Computed values

| compound | symmetry | system | theory | calculated band gap [eV] |
|---|---|---|---|---|
| C2Ge3Sn | Cm | pressure: 2 GPa | DFT-PBEsol | 0.0 |
| Mg2Cd3Se2Te3 | Imm2 | at 8 GPa | DFT (LDA) | 1.2 |
| AgSiAs | R3m | - | GW (G0W0 from HSE06) | 1.4 |
| AsMg4N6P | Cm | - | DFT-HSE06 | 4.5 |